Simulation summary

Formula, Space group, System, Theory, Result
Si2CO6, C2, -, MACE-MPA-0 (machine-learned potential), shear modulus (Hill average) 68.37 GPa; Young's modulus (Hill average) 163.5 GPa
KRbSn2O3, R-3m, -0.8% (0001) biaxial strain, PBE+D3(BJ), "energy relative to the unstrained cell 0.884 meV/atom; mean in-plane stress, positive in tension -0.787 GPa"
Sr3HfTi2O9, P4/mmm, external pressure of 8 GPa, r²SCAN0, computed smallest direct gap 4.679 eV
ZnGeN2, R3m, +1.6% (0001) biaxial strain, PW91, "energy relative to the unstrained cell 6.122 meV/atom; mean in-plane stress, positive in tension 4.930 GPa"
PtNiAl3, P3m1, -, PBEsol, lowest optical phonon at the zone centre (negative if imaginary) 149.9 cm⁻¹
cubic perovskite CsSnF3, -, -, r2SCAN, shear modulus (Hill average) 17.81 GPa; Young's modulus (Hill average) 47.55 GPa; elastic constant C11 88.43 GPa; elastic constant C12 27.88 GPa; elastic constant C44 12.30 GPa
ThOs2B2, Fddd, +1% (010) biaxial strain, PBEsol, lowest optical phonon at the zone centre (negative if imaginary) 59.35 cm⁻¹
Fe2PtNi, P2/m, -0.75% biaxial strain in the (001) plane, PBE, longest distance from Fe to its first shell of neighbours 2.643 Å; strain normal to the (001) plane 0.454 %
ZrS2, -, "sheet, +2% biaxial strain in its plane", PBE0@PBE, computed band gap 3.03 eV
Si2N2O, Cmc21, -3% (001) biaxial strain, HSE06@PBE, computed smallest direct gap 7.020 eV
TiPtS4, P2/m, in the ZrPtS4 lattice, rev-vdW-DF2, mean distance to the nearest neighbour 2.431 Å; mean distance from the Ti site to its 6 nearest neighbours 2.464 Å
NbSiC2, P63mc, -, r2SCAN, volume 12.3 Å³ per atom